1. bare TiN(100) surface, reaction Ru(tmm)(CO)3 → Ru(tmm)(CO)2* + CO* (Ru(tmm)(CO)3 = tricarbonyl(trimethylenemethane)ruthenium) at a full inhibitor layer of butanoic acid (bound by nPrCOOH → C4H7O2* + ½ H2; 5.6 per nm²), less one molecule per cell,, 1.78 nm² supercell: optB88-vdW//r2SCAN+rVV10 (remark: not checked against measurements; a higher saddle may lie on the way; from a constrained structure, not a true saddle) transition-state energy (relative to the separated reactants) 2.06 eV, shift of the transition-state energy by the inhibitor (inhibited less uninhibited surface, each at its best site) 2.63 eV
2. disordered RuO2 layer on Ru(0001), with 3.8 OH per nm² (a model of ruthenium's native oxide), reaction RuCpEt(CO)2 → Ru(C5H5)(CO)2* + Et* (RuCpEt(CO)2 = dicarbonyl(cyclopentadienyl)(ethyl)ruthenium), 1.57 nm² cell: rev-vdW-DF2//r2SCAN+rVV10 (remark: r2SCAN+rVV10 missed its lab check on barriers; its electronic state is in doubt; one patch of a glass that a learned potential made) activation barrier (from the adsorbed state) 0.82 eV, transition-state energy (relative to the separated reactants) 0.01 eV
3. Cu (111), bare, reaction C8H18O3P* + H2 → OctPO3H2 + H* at a full inhibitor layer of octylphosphonic acid (bound by OctPO3H2 → PC8H18O3* + ½ H2; 5.4 per nm²), 10 Pa gas pressure, 1.48 nm² cell: transition-state theory on rev-vdW-DF2//r2SCAN+rVV10 (remark: r2SCAN+rVV10 missed its lab check on layers' densities and losses; a higher saddle may lie on the way) log10 of the reverse rate constant in s⁻¹ (250 °C) 8.5, log10 of the reaction probability per collision (250 °C) -12.0
4. non-crystalline Si$_3$N$_4$ with 4.3 surface NH$_2$ and 4.3 surface NH per square nanometer, H2O adsorbed on a full inhibitor layer of 2,2,6,6-tetramethyl-3,5-heptanedione (enol) (bound by Hthd + NH2* → C11H19O2* + NH3; 1.7 per nm²), 1.16 nm² supercell: transition-state theory on r2SCAN+rVV10 (remark: this method missed its lab check on layers' densities and losses; one patch of a glass that a learned potential made; the slab has a lower form) log10 of the rate constant of molecular desorption in s⁻¹ (150 °C) 12.7
5. amorphous SiO2 with 4.1 OH per nm², carrying the product of O-H* + Mo(PhEt)2 → O-Mo(PhEt)(PhEt·H)*, reaction Mo(PhEt)(PhEt·H)* + H2 → Mo(PhEt·H)(H2)* + PhEt (with the co-reactant's H-H bond parted), 1.45 nm² cell, gas at 10 Pa: transition-state theory on rev-vdW-DF2//r2SCAN+rVV10 (remark: not checked against measurements; a lower path may exist; one patch of a glass that a learned potential made; the precursor's own reaction is doubtful; the slab has a lower form) log10 of the rate constant of the reaction from the adsorbed state in s⁻¹ (250 °C) 1.2
6. Mo (110), bare, reaction C5H15N2Si* → CH3* + C4H12N2Si* at a full inhibitor layer of tris(dimethylamino)(methyl)silane (bound by SiMe(NMe2)3 → SiC5H15N2* + C2H6N*; 1.3 per nm²), 1.54 nm² supercell: optB88-vdW//r2SCAN+rVV10 (remark: r2SCAN+rVV10 missed its lab check on layers' densities and losses; a higher saddle may lie on the way) activation barrier 0.90 eV
7. W (110), bare, tetrakis(dimethylamido)hafnium adsorbed on a full inhibitor layer of butylsilane (bound by SiH3(nBu) → SiC4H11* + ½ H2; 4.7 per nm²), 10 Pa gas pressure, 1.48 nm² cell: transition-state theory on rev-vdW-DF2//r2SCAN+rVV10 (remark: not checked against measurements; with estimated vibrations) log10 of the equilibrium fractional coverage by the intact molecule, ignoring reactions (250 °C) -10.9
8. OH-terminated amorphous Al$_2$O$_3$ (7.2 OH nm⁻²), reaction MoCl5 → MoCl4* + Cl* at a full inhibitor layer of phenylphosphonic acid (bound by PhPO3H2 + OH* → PC6H6O3* + H2O; 3.6 per nm²), 1.11 nm² supercell: r2SCAN+rVV10 (remark: not checked against measurements; a higher saddle may lie on the way; an unconfirmed saddle; one patch of a glass that a learned potential made; the slab has a lower form) transition-state energy (relative to the separated reactants) 1.88 eV, activation barrier (from the adsorbed state) 2.84 eV, shift of the transition-state energy by the inhibitor (inhibited less uninhibited surface, each at its best site) 3.64 eV
9. amorphous HfO2 with 6.7 OH per nm², tetraisopropoxohafnium adsorbed on a full inhibitor layer of bis(dimethylamino)dimethylsilane (bound by SiMe2(NMe2)2 + H* → SiC4H12N* + C2H7N; 1.7 per nm²), less one molecule per cell,, 1.19 nm² cell: transition-state theory on optB88-vdW//r2SCAN+rVV10 (remark: not checked against measurements; crowded by its periodic images; one patch of a glass that a learned potential made; with estimated vibrations) Arrhenius activation energy of molecular desorption (250 °C) 2.10 eV, log10 of the rate constant of molecular desorption in s⁻¹ (150 °C) -1.2, log10 of the rate constant of molecular desorption in s⁻¹ (250 °C) 3.6, log10 of the rate constant of molecular desorption in s⁻¹ (350 °C) 6.8
10. Ru (0001), bare, reaction [C6H5N]H* + Ru(acac)3 → [C6H5N]Ru(acac)2* + Hacac (Ru(acac)3 = tris(acetylacetonato)ruthenium) at a full inhibitor layer of aniline (bound by aniline → C6H6N* + ½ H2; 1.9 per nm²), 10 Pa gas pressure, 1.57 nm² cell: transition-state theory on rev-vdW-DF2//r2SCAN+rVV10 (remark: not checked against measurements; the top may be a constrained point on the way into the layer; with estimated vibrations) log10 of the net rate per site in s⁻¹, ignoring competing reactions (150 °C) -3.5, log10 of the net rate per site in s⁻¹, ignoring competing reactions (250 °C) -4.2, log10 of the net rate per site in s⁻¹, ignoring competing reactions (350 °C) -4.7
11. Pt (111), bare, H2O adsorbed on a full inhibitor layer of pyridine (bound by pyridine → C5H4N* + ½ H2; 4.2 per nm²), 1.67 nm² supercell: transition-state theory on rev-vdW-DF2//r2SCAN+rVV10 (remark: r2SCAN+rVV10 missed its lab check on layers' densities and losses) log10 of the rate constant of molecular desorption in s⁻¹ (150 °C) 12.8
12. bare cubic-phase TaN(100) with a distortion, reaction [C6H6N]* + Hf(NMe2)4 → NMe2* + [C6H6N]Hf(NMe2)3* (Hf(NMe2)4 = tetrakis(dimethylamido)hafnium) at a full inhibitor layer of aniline (bound by aniline → C6H6N* + ½ H2; 3.9 per nm²), less one molecule per cell,, 10 Pa gas pressure, 1.54 nm² cell: transition-state theory on optB88-vdW//r2SCAN+rVV10 (remark: not checked against measurements; an upper limit; from a constrained structure, not a true saddle; its electronic state is in doubt; the ideal slab's distortion is peculiar to this cell; the true top may be higher; with estimated vibrations) log10 of the rate constant of the reaction from the adsorbed state in s⁻¹ (250 °C) -21.3